DFT results

Al2GaP3(11-20) surface (P3m1, #156), 3.9 Å film
functional: HSE06
electron affinity χ: 3.49 eV

Br2MoO2 (Cc, #9), nanosheet, 1 layer
functional: rev-vdW-DF2
VBM depth below vacuum: 7.00 eV

GeBiSbSe4 (R3m), neutral Se interstitial, 28-atom cell
functional: HSEsol
calculated electronic gap between occupied and empty levels: 0.074 eV

SnSi2O6 (C2), neutral O vacancy (site 3 of 3), 36-atom cell, from the pure elements
functional: GGA-PBEsol
E_form: 3.54 eV

K3Na3B2S6 (P-1), neutral S vacancy (site 2 of 3), 28-atom cell, from the pure elements
functional: GGA-PBEsol
E_form: 3.82 eV

CZr, (001)-cut slab, about 12 Å thick
functional: GGA-PBE
calculated E_gap: 0.00 eV

AlZr2(101) surface (I4/mcm, #140), 16.9 Å film
functional: LDA
density of states within about 0.2 eV of the Fermi energy: 1.147 states/eV per atom

Ni2RuSi6 (P-3m1, #164)
functional: PET-OMat-S (machine-learned potential)
lowest ω_opt(Γ) (< 0 if imaginary): 65.01 cm-1

Cd5HgSe2Te4 (P3m1), Cl substituting for Se (site 2 of 2), 1 in 6
functional: LDA
remark: doubtful: the moment doesn't fit the electron count, so bands are partly filled on this k-mesh
net spin magnetization integrated over the cell: 0.542 μ_B
maximum spin magnetic moment on a single atom: 0.095 μ_B

S2Se2SnTi (P3m1, #156)
functional: optB86b-vdW
calculated electronic gap between occupied and empty levels: 0.083 eV

CoGePdSi (P21, #4)
functional: GGA-PBEsol
shortest interatomic distance: 2.391 angstrom

MoTe2 (P21/m, #11), Sb_Te (site 2 of 4), 12.5% Sb
functional: PBE+D3(BJ)
lattice parameter a: 6.332 angstrom
unit-cell parameter b: 3.455 angstrom
c: 13.10 angstrom
average of the 3 shortest interatomic distances from the doping site: 2.739 angstrom
ΔV_atom/V_atom: -1.584 %

S3SiZn, nanosheet
functional: GGA-PBEsol
remark: doubtful
work function: 6.40 eV

β-Ga2O3(100) surface, 11.9 Å film
functional: optB88-vdW
calculated E_gap: 2.15 eV
experimental value: bulk Ga2O3 (β, C2/m): optical gap 4.7 eV (single crystal, (100) face, UV transmission)

BaO6SrTeZn (F-43m, #216)
functional: GGA-PBEsol
ΔHf: -2.08 eV/atom

GeN8Si2SnZn4 (P1, #1)
functional: GGA-PBEsol
remark: doubtful: it includes the strain energy of another functional's geometry
mixing enthalpy with respect to Pc Zn2GeSiN4 and Pc Zn2SnSiN4: 7.920 meV/atom